- wurtzite AlN [P63mc], Os on Al's site, charge -2, spin 3/2, about C3v symmetry, nucleus: N with 3 Al at 1.82 Å and 1 Os at 2.10 Å, 2.1 Å from the atom with the most spin: hybrid DFT (HSE06) ¹⁴N principal hyperfine coupling constant (smallest in magnitude) 0.94 MHz, ¹⁴N principal hyperfine coupling constant (middle by magnitude) 0.94 MHz, largest-magnitude principal component of the nitrogen-14 hyperfine interaction -1.68 MHz, core spin-polarisation contribution to the ¹⁴N Fermi contact term -0.77 MHz